Simulation summary

Q: What does SCAN give for tetragonal Pb$_{2}$ZrCaO$_{6}$ in P4mm, #99 (remark: doubtful)?
A: The direction-averaged hole mass m$_{h}$ (harmonic mean) is 1.462 m_e.

Task: estimate the rVV10 result for triclinic C$_{6}$H$_{12}$S$_{2}$ in P$\bar{1}$, #2 (remark: doubtful).
Answer: direction-averaged hole mass m$_{h}$ (harmonic mean) 4.763 m_e

Q: What does LAK give for orthorhombic Hg$_{2}$CdSSe$_{2}$ in Imm2, #44 (remark: doubtful: the gap is so narrow that the bands may be inverted)?
A: The direction-averaged hole mass m$_{h}$ (harmonic mean) is 0.075 m_e.

Q: What does LDA give for tetragonal Tl$_{2}$TeCl$_{4}$Br$_{2}$ in I4/mmm, #139?
A: The direction-averaged hole mass m$_{h}$ (harmonic mean) is 3.380 m_e.

Task: estimate the GGA-PBEsol result for trigonal Bi$_{2}$SrO$_{6}$ in P$\bar{3}$1m, #162 (at 5 GPa).
Answer: direction-averaged hole mass m$_{h}$ (harmonic mean) 3.274 m_e

Q: What does LDA give for a sheet of InI3?
A: The direction-averaged hole mass m$_{h}$ (harmonic mean) is 0.549 m_e.

Q: What does GGA-PBEsol give for YBrClI in P-1 (remark: doubtful)?
A: The direction-averaged hole mass m$_{h}$ (harmonic mean) is 3.351 m_e.

Q: What does vdW-DF-C09 give for monoclinic ordered ZnPb$_{2}$I$_{5.5}$Br$_{0.5}$ in Pm, #6?
A: The direction-averaged hole mass m$_{h}$ (harmonic mean) is 1.473 m_e.

Q: What does PBEsol+D3(BJ) give for orthorhombic strontium stannate (SrSnO$_{3}$) in Imma, #74 (remark: doubtful)?
A: The direction-averaged hole mass m$_{h}$ (harmonic mean) is 1.843 m_e.

Task: estimate the r2SCAN+D4 result for triclinic C$_{6}$H$_{8}$Cl$_{4}$Hg$_{2}$N$_{2}$ in P$\bar{1}$, #2.
Answer: direction-averaged hole mass m$_{h}$ (harmonic mean) 1.371 m_e

Q: What does vdW-DF give for monoclinic ruthenium tetroxide (RuO$_{4}$) in C2/c, #15 (-2% biaxial strain in the (100) plane) (remark: doubtful)?
A: The direction-averaged hole mass m$_{h}$ (harmonic mean) is 2.395 m_e.

Q: What does LDA give for rhombohedral magnesium cyanamide (MgCN$_{2}$) in R$\bar{3}$m, #166 (-1% biaxial strain in the (11-20) plane)?
A: The direction-averaged hole mass m$_{h}$ (harmonic mean) is 1.147 m_e, the strain energy E$_{s}$ is 2.048 meV/atom and the mean biaxial stress (tension positive) is -3.180 GPa.

Task: estimate the r²SCAN result for Mg2GeSn3O6 in Cm.
Answer: direction-averaged hole mass m$_{h}$ (harmonic mean) 1.401 m_e

Task: estimate the GGA-PBEsol result for Cs2TiI3Cl3 in Fmm2.
Answer: direction-averaged hole mass m$_{h}$ (harmonic mean) 0.611 m_e

Measurements on unstrained SiC (alpha, wurtzite, P63mc) find a hole mass of 1 m_e (300 K).
Task: estimate the GFN1-xTB (tight binding) result for trigonal silicon carbide (SiC) in P3m1, #156 (+2% biaxial strain in the (11-20) plane, other dimensions held).
Answer: direction-averaged hole mass m$_{h}$ (harmonic mean) 0.934 m_e, strain energy E$_{s}$ 13.85 meV/atom and mean biaxial stress (tension positive) 9.418 GPa

Q: What does TASK give for orthorhombic CaNaClBr$_{2}$ in Cmcm, #63?
A: The direction-averaged hole mass m$_{h}$ (harmonic mean) is 1.645 m_e.

Q: What does rev-vdW-DF2 give for SO3 in P21/c?
A: The direction-averaged hole mass m$_{h}$ (harmonic mean) is 3.536 m_e.

Task: estimate the MVS result for rhombohedral ordered Ga$_{0.375}$Al$_{0.625}$P$_{0.125}$As$_{0.875}$ in R3m, #160.
Answer: direction-averaged hole mass m$_{h}$ (harmonic mean) 0.345 m_e

Task: estimate the GGA-PBEsol result for M'-LuTaO4 in P2/c (+2% biaxial strain in the (100) plane).
Answer: direction-averaged hole mass m$_{h}$ (harmonic mean) 1.418 m_e, strain energy E$_{s}$ 6.559 meV/atom and mean biaxial stress (tension positive) 4.305 GPa

Q: What does PBEsol+D3(BJ)-ATM give for cubic SrGeBr$_{6}$ in Fm$\bar{3}$m, #225 (remark: doubtful: the gap is so narrow that the bands may be inverted)?
A: The direction-averaged hole mass m$_{h}$ (harmonic mean) is 1.464 m_e.

Task: estimate the r²SCAN result for Cs2US4 in I4/mmm.
Answer: direction-averaged hole mass m$_{h}$ (harmonic mean) 0.907 m_e

Q: What does GGA-PBEsol give for X2-yttrium orthosilicate (+1.5% biaxial strain in the (010) plane, other dimensions held) (remark: doubtful)?
A: The direction-averaged hole mass m$_{h}$ (harmonic mean) is 1.819 m_e.

Q: What does r²SCAN give for monoclinic ordered Ga$_{0.25}$Al$_{0.75}$N in C2/m, #12 (remark: doubtful)?
A: The direction-averaged hole mass m$_{h}$ (harmonic mean) is 0.806 m_e.

Task: estimate the r²SCAN result for SnGa4S7 in Pc (-1% biaxial strain in the (001) plane).
Answer: direction-averaged hole mass m$_{h}$ (harmonic mean) 1.327 m_e, strain energy E$_{s}$ 1.645 meV/atom and mean biaxial stress (tension positive) -0.960 GPa

Task: estimate the mTASK result for orthorhombic C$_{2}$Cl$_{4}$N$_{3}$P in Cmcm, #63 (-3% uniaxial strain along [001]).
Answer: direction-averaged hole mass m$_{h}$ (harmonic mean) 2.371 m_e

In experiments on MoSe2 (phase not stated), the hole mass is 0.67 m_e (monolayer, spin-resolved, lighter of two spin-split valence bands).
Q: What does LDA give for hexagonal molybdenum diselenide (MoSe$_{2}$) in P$\bar{6}$m2, #187 (at 1 GPa)?
A: The direction-averaged hole mass m$_{h}$ (harmonic mean) is 1.192 m_e.

Task: estimate the r²SCAN result for rhombohedral ordered AlP$_{0.125}$As$_{0.625}$Sb$_{0.25}$ in R3m, #160 (-0.5% biaxial strain in the (11-20) plane).
Answer: direction-averaged hole mass m$_{h}$ (harmonic mean) 0.297 m_e, strain energy E$_{s}$ 0.582 meV/atom and mean biaxial stress (tension positive) -0.767 GPa

Q: What does GGA-PBEsol give for monoclinic GaSiGe$_{2}$C$_{3}$N in Pm, #6?
A: The direction-averaged hole mass m$_{h}$ (harmonic mean) is 0.559 m_e.

Q: What does MVS give for monoclinic C$_{2}$H$_{12}$Tl$_{2}$N$_{2}$ in P2$_{1}$/c, #14?
A: The direction-averaged hole mass m$_{h}$ (harmonic mean) is 1.863 m_e.

Task: estimate the rMGGAC result for rhombohedral RbLaS2 in R-3m (with the lattice vectors of RbLaSe2) (remark: doubtful).
Answer: direction-averaged hole mass m$_{h}$ (harmonic mean) 0.964 m_e

Q: What does r²SCAN give for tetragonal PbZrSn$_{2}$O$_{6}$ in P4mm, #99 (remark: doubtful)?
A: The direction-averaged hole mass m$_{h}$ (harmonic mean) is 0.792 m_e.

Task: estimate the GGA-PBEsol result for CdPb4S5 in I4/mmm.
Answer: direction-averaged hole mass m$_{h}$ (harmonic mean) 0.200 m_e